Crystal & Symmetry & Functional & Remark & Result \\
\hline
NbPd & P4/nmm & PBEsol & - & N(E) within ~0.4 eV of E$_F$ 0.791 states/eV per atom; elastic modulus C$_{11}$ 225.4 GPa; elastic modulus C$_{12}$ 247.8 GPa; elastic modulus C$_{13}$ 154.1 GPa; elastic modulus C$_{33}$ 296.6 GPa; elastic modulus C$_{44}$ 93.19 GPa \\
Li1 Ru1 Sc2 & Fm-3m, #225 & optB86b-vdW & doubtful: it includes the strain energy of another functional's geometry & formation energy per atom -0.3 eV per atom \\
Ir1 Ni3 & Imm2, #44 & HSE12s & - & calculated E$_{gap}$ 0.0 eV \\
Ni3Li & Pm-3m & SCAN+rVV10 & - & formation energy per atom 0.1 eV per atom \\
HfZrNi2Si4 & P4mm & LDA & doubtful: it includes the strain energy of another functional's geometry & formation energy per atom -0.7 eV per atom \\
C2 Mo1 Ta1 V2 & Pm, #6 & r²SCAN+rVV10 & - & N(E) within ~0.4 eV of E$_F$ 0.498 states/eV per atom \\
B2 Pu1 Rh3 & P6/mmm, #191 & HSE06 & - & total magnetic moment per atom 1.0 μ_B/atom \\
Li1 Na1 Se6 Ta2 & Amm2, #38 & r2SCAN & - & mean atomic volume 35 A^3/atom \\